compound	symmetry	case	method	remark	result
HgC₄N₂H₄Cl₂	C2/m	conduction electrons	r2SCAN+SOC	-	600 K Seebeck coefficient when doped to 1e+18 carriers per cubic centimeter -660 μV K⁻¹; 600 K Seebeck coefficient when doped to 1e+19 carriers per cubic centimeter -462 μV K⁻¹; 600 K Seebeck coefficient when doped to 1e+20 carriers per cubic centimeter -267 μV K⁻¹; 600 K Seebeck coefficient when doped to 1e+21 carriers per cubic centimeter -96 μV K⁻¹
LaIrO3	Pnma	holes	r2SCAN+SOC	The undoped crystal's own electrons and holes change the coefficient by 10 μV/K or more up to 10¹⁹ per cm³ at 900 K, and the second set's often at heavier doping and lower temperature too. Those values hang on the gap, and on giving electrons and holes the same relaxation time. r2SCAN usually makes a gap too narrow. HSE06 gives these bands a gap of 2.16 eV	600 K Seebeck coefficient when doped to 1e+18 carriers per cubic centimeter 715 μV K⁻¹; 600 K Seebeck coefficient when doped to 1e+19 carriers per cubic centimeter 518 μV K⁻¹; 600 K Seebeck coefficient when doped to 1e+20 carriers per cubic centimeter 323 μV K⁻¹; 600 K Seebeck coefficient when doped to 1e+21 carriers per cubic centimeter 148 μV K⁻¹
Zn4Te3Se	P-43m	holes	HSE06+SOC	-	600 K Seebeck coefficient when doped to 1e+18 carriers per cubic centimeter 556 μV K⁻¹; 600 K Seebeck coefficient when doped to 1e+19 carriers per cubic centimeter 359 μV K⁻¹; 600 K Seebeck coefficient when doped to 1e+20 carriers per cubic centimeter 176 μV K⁻¹; 600 K Seebeck coefficient when doped to 1e+21 carriers per cubic centimeter 61 μV K⁻¹
Sr5Te4Se	I4/mmm	holes	HSE06+SOC	-	600 K Seebeck coefficient when doped to 1e+18 carriers per cubic centimeter 532 μV K⁻¹; 600 K Seebeck coefficient when doped to 1e+19 carriers per cubic centimeter 337 μV K⁻¹; 600 K Seebeck coefficient when doped to 1e+20 carriers per cubic centimeter 158 μV K⁻¹; 600 K Seebeck coefficient when doped to 1e+21 carriers per cubic centimeter 51 μV K⁻¹
PrAuSn intermetallic	P6₃mc	conduction electrons	r2SCAN+SOC	The undoped crystal's own electrons and holes change the coefficient by 10 μV/K or more up to 10²¹ per cm³ at 300 K, up to 10²¹ at 600 K and up to 10²¹ at 900 K, and the second set's often at heavier doping and lower temperature too. Those values hang on the overlap, and on giving electrons and holes the same relaxation time. r2SCAN can close a real gap. In the DFT code and without spin-orbit coupling, HSE06 gives these bands no gap	600 K Seebeck coefficient when doped to 1e+18 carriers per cubic centimeter -20 μV K⁻¹; 600 K Seebeck coefficient when doped to 1e+19 carriers per cubic centimeter -20 μV K⁻¹; 600 K Seebeck coefficient when doped to 1e+20 carriers per cubic centimeter -28 μV K⁻¹; 600 K Seebeck coefficient when doped to 1e+21 carriers per cubic centimeter -57 μV K⁻¹
magnesium tin telluride MgSnTe₂	R3̄m	conduction electrons	HSE06+SOC	-	600 K Seebeck coefficient when doped to 1e+18 carriers per cubic centimeter -104 μV K⁻¹; 600 K Seebeck coefficient when doped to 1e+19 carriers per cubic centimeter -133 μV K⁻¹; 600 K Seebeck coefficient when doped to 1e+20 carriers per cubic centimeter -166 μV K⁻¹; 600 K Seebeck coefficient when doped to 1e+21 carriers per cubic centimeter -62 μV K⁻¹
monoclinic CdO₆Sr₂W	-	holes	r2SCAN+SOC	-	600 K Seebeck coefficient when doped to 1e+18 carriers per cubic centimeter 813 μV K⁻¹; 600 K Seebeck coefficient when doped to 1e+19 carriers per cubic centimeter 615 μV K⁻¹; 600 K Seebeck coefficient when doped to 1e+20 carriers per cubic centimeter 418 μV K⁻¹; 600 K Seebeck coefficient when doped to 1e+21 carriers per cubic centimeter 225 μV K⁻¹
ordered Mg₀.₂Cd₀.₈Se	R3m	conduction electrons	HSE06+SOC	-	600 K Seebeck coefficient when doped to 1e+18 carriers per cubic centimeter -328 μV K⁻¹; 600 K Seebeck coefficient when doped to 1e+19 carriers per cubic centimeter -149 μV K⁻¹; 600 K Seebeck coefficient when doped to 1e+20 carriers per cubic centimeter -41 μV K⁻¹
scandium titanium tantalum oxide ScTiTaO₆	P4₂nm	conduction electrons	HSE06+SOC	-	600 K Seebeck coefficient when doped to 1e+18 carriers per cubic centimeter -752 μV K⁻¹; 600 K Seebeck coefficient when doped to 1e+19 carriers per cubic centimeter -553 μV K⁻¹; 600 K Seebeck coefficient when doped to 1e+20 carriers per cubic centimeter -356 μV K⁻¹; 600 K Seebeck coefficient when doped to 1e+21 carriers per cubic centimeter -163 μV K⁻¹
calcium silver phosphide CaAgP	P6̄2m	holes	r2SCAN+SOC	The undoped crystal's own electrons and holes change the coefficient by 10 μV/K or more up to 10¹⁸ per cm³ at 300 K, up to 10¹⁹ at 600 K and up to 10¹⁹ at 900 K, and the second set's often at heavier doping and lower temperature too. Those values hang on the gap, and on giving electrons and holes the same relaxation time. r2SCAN usually makes a gap too narrow. HSE06 gives these bands a gap of 0.18 eV	600 K Seebeck coefficient when doped to 1e+18 carriers per cubic centimeter 28 μV K⁻¹; 600 K Seebeck coefficient when doped to 1e+19 carriers per cubic centimeter 99 μV K⁻¹; 600 K Seebeck coefficient when doped to 1e+20 carriers per cubic centimeter 70 μV K⁻¹
lanthanum zirconium fluoride LaZr₃F₁₅	R3m	holes	HSE06+SOC	The holes are so heavy that they may hop rather than move in bands, which the calculation assumes	600 K Seebeck coefficient when doped to 1e+18 carriers per cubic centimeter 814 μV K⁻¹; 600 K Seebeck coefficient when doped to 1e+19 carriers per cubic centimeter 616 μV K⁻¹; 600 K Seebeck coefficient when doped to 1e+20 carriers per cubic centimeter 417 μV K⁻¹; 600 K Seebeck coefficient when doped to 1e+21 carriers per cubic centimeter 220 μV K⁻¹
magnesium hafnium oxide MgHfO₃	R3c	conduction electrons	r2SCAN+SOC	-	600 K Seebeck coefficient when doped to 1e+18 carriers per cubic centimeter -826 μV K⁻¹; 600 K Seebeck coefficient when doped to 1e+19 carriers per cubic centimeter -628 μV K⁻¹; 600 K Seebeck coefficient when doped to 1e+20 carriers per cubic centimeter -430 μV K⁻¹; 600 K Seebeck coefficient when doped to 1e+21 carriers per cubic centimeter -233 μV K⁻¹